{"formula": "TiNi₂Cu", "sg": "#194", "xc": "r²SCAN", "formation energy [eV/atom]": 0.0}
{"formula": "MgZnAlO2(BO3)", "sg": "Pbam", "xc": "TASK", "theoretical VBM–CBM gap [eV]": 6.1}
{"formula": "Hg₄GeS₆", "sg": "#9", "xc": "r²SCAN", "r2SCAN electronic dielectric constant": 8.23}
{"formula": "V₃Co₂B₄", "sg": "#71", "case": "(141) slab", "xc": "r²SCAN", "work function φ [eV]": 4.4}
{"formula": "NbXeF₇", "sg": "#14", "xc": "r²SCAN", "r2SCAN electronic dielectric constant": 2.38}
{"formula": "CsLiSnS₃", "sg": "#2", "xc": "r2SCAN+rVV10", "shear modulus μ [GPa]": 8, "modulus of elasticity in tension [GPa]": 21}
{"formula": "HfSiAs", "sg": "#62", "case": "(210) slab", "xc": "r²SCAN", "surface energy γ [J m-2]": 1.3}
{"formula": "BiTeOF₇", "sg": "#2", "xc": "HSE", "theoretical VBM–CBM gap [eV]": 5.2}